Q: What does r2SCAN give for a (010) slab of Co3Ga (space group Pmmn) (top layer 2 Co, then CoGa)?
A: The workfunction is 4.49 eV.

Task: estimate the r²SCAN with HSE06 band edges result for the point defect Zr_Si in HfSiO4 (hafnium silicate) (space group I41/amd) (in the growth that favours it most).
Answer: defect formation energy E^f for a mid-gap Fermi level 2.98 eV